Cl on S's site near the interface of amorphous HfO2 on monolayer MoS2, 1.3 Å into the monolayer MoS2 from interface 1 by r2SCAN+rVV10 (remark: one site in one model; a metastable level in HSE06; includes a wider rearrangement of the stack; the same calculation in HSE06 missed its lab check) -> ε(0/-1) − E$_{VBM}$ (monolayer MoS$_{2}$) 1.54 eV